Simulation summary

| crystal | system | functional | remark | result |
|---|---|---|---|---|
| (110) face of bare tungsten | ordered monolayer of the thiol C6HF5S (R-SH → RS* + ½ H2, R = pentafluorophenyl), molecular coverage 4.04 nm⁻², 2 per periodic cell | rev-vdW-DF2 | not checked against measurements | SAM formation energy per molecule vs the unfunctionalized surface and gas-phase precursor (negative if exothermic) -2.58 eV; grafting energy per unit area from the vapour onto the ungrafted surface (negative = favourable) -10.4 eV/nm²; bare-substrate work function 5.10 eV |
| bare Si(100) in the p(2×2) buckled-dimer reconstruction | Mg atom (in C5H5Mg; bonded to 5 C, and to 2 Si of the surface) of the adsorbed product of the step MgCp2 → Mg(C5H5)* + C5H5*, adsorption density 0.85 nm⁻² | r2SCAN ΔSCF on r2SCAN+rVV10 geometries | not checked against measurements; the product may have lower forms | Mg 2p3/2 binding-energy shift from the gas-phase MgCp2 reference (Mg bonded to 10 C) -1.48 eV; initial-state part of the Mg 2p3/2 shift (relative to Mg bonded to 10 C in gaseous MgCp2) 0.78 eV; final-state (screening) part of the Mg 2p3/2 shift (relative to Mg bonded to 10 C in gaseous MgCp2) -2.26 eV |